Computed values

r2SCANh predicts that Bi<sub>2</sub>PdO<sub>4</sub> (P4/ncc) has a net magnetization of 0.0 μB/atom.

GGA-PBEsol gives Re<sub>3</sub>Al<sub>2</sub>Si<sub>4</sub> (C2/m) a net magnetization of 0.0 μB/atom.

r²SCAN predicts that CsYAu<sub>4</sub> (P6/mmm) has a net magnetization of 0.0 μB/atom.

r²SCAN gives Nb3Pt3Au2 (P42/n) a net magnetization of 0.0 μB/atom.